Rb₄GaI₅(100) [I4, tetragonal], 22.5 Å slab
functional: rev-vdW-DF2
remark: doubtful: it includes the strain energy of another functional's geometry
E_surf: 0.2 J/m^2

ordered BaSe₀.₅Te₀.₅(110) [P4/mmm, tetragonal], 10.1 Å slab
functional: HSE06
E_surf: 0.3 J/m^2

SrPdP [I41md], (100) surface, 10.5 Å film
functional: MS1
remark: doubtful: it includes the strain energy of another functional's geometry
E_surf: 1.0 J/m^2

ScAg2Zn [P4mm], (110) surface, 9.4 Å film
functional: HSE06
remark: doubtful: it includes the strain energy of another functional's geometry
E_surf: 1.0 J/m^2

Pb₂CdSSe₂(110) [I4mm, tetragonal], 11.9 Å slab
functional: mBEEF
remark: doubtful: it includes the strain energy of another functional's geometry
E_surf: 0.1 J/m^2

CuAlSeTe(010) [Cc, monoclinic], 4.1 Å slab
functional: WC
remark: doubtful: it includes the strain energy of another functional's geometry
E_surf: 0.4 J/m^2

BaI₄(100) [P1̄, triclinic], 11.5 Å slab
functional: HSE12
remark: doubtful: it includes the strain energy of another functional's geometry
E_surf: 0.1 J/m^2

V₂NiSi₂(001) [C2/m, monoclinic], 15.2 Å slab
functional: r²SCAN
E_surf: 2.6 J/m^2

RbK5P2 [P3m1], (11-20) surface, 8.5 Å film
functional: vdW-DF-cx
remark: doubtful: it includes the strain energy of another functional's geometry
E_surf: 0.4 J/m^2

ScHfCu(110) [I4mm, tetragonal], 8.9 Å slab
functional: PBEsol
E_surf: 1.5 J/m^2

ScCoPdAl(110) [F4̄3m, cubic], 8.7 Å slab
functional: PBEsol
E_surf: 1.6 J/m^2

Ti3MnPd4 [P4/mmm], (110) surface, 10.9 Å film
functional: WC
remark: doubtful: it includes the strain energy of another functional's geometry
E_surf: 2.1 J/m^2

Ta₈Pd(100) [I4/mmm, tetragonal], 4.8 Å slab
functional: r²SCAN
E_surf: 3.2 J/m^2

Ir₂PdGa₃(110) [P4/mmm, tetragonal], 4.1 Å slab
functional: r2SCAN+D3(BJ)+SOC
E_surf: 2.0 J/m^2

Ti₆Al₂O(0001) [P3̄m1, trigonal], 4.6 Å slab
functional: SevenNet-l3i5 (machine-learned potential)
E_surf: 1.6 J/m^2

MgZn₂S₃(100) [Cmc2₁, orthorhombic], 5.8 Å slab
functional: HSE06
E_surf: 0.4 J/m^2

Rh₃Ga₂Al₂(0001) [R3̄m, rhombohedral], 6.7 Å slab
functional: GAM
remark: doubtful: it includes the strain energy of another functional's geometry
E_surf: 1.0 J/m^2

MgHfPtPd(110) [F4̄3m, cubic], 4.6 Å slab
functional: PET-OMat-S (machine-learned potential)
E_surf: 1.3 J/m^2

PbSO3 [P21/m], (010) surface, 8.0 Å film
functional: MACE-MPA-0 (machine-learned potential)
E_surf: 0.3 J/m^2

CoNi₃Cu₂(0001) [P3̄m1, trigonal], 12.2 Å slab
functional: r²SCAN
E_surf: 2.3 J/m^2

BaPdSi(001) [P2₁3, cubic], 6.6 Å slab
functional: MACE-MPA-0 (machine-learned potential)
E_surf: 0.8 J/m^2

MgYNi₂Si₂(101̄0) [P3̄m1, trigonal], 7.0 Å slab
functional: HSE06
remark: doubtful: it includes the strain energy of another functional's geometry
E_surf: 2.0 J/m^2

fluorite-type NpH₂(111), 8.9 Å slab
functional: rVV10
remark: not the ground state; doubtful: it includes the strain energy of another functional's geometry
E_surf: 1.1 J/m^2

NaCl-type AmP(110), 11.9 Å slab
functional: HISS
remark: doubtful: it includes the strain energy of another functional's geometry
E_surf: -0.2 J/m^2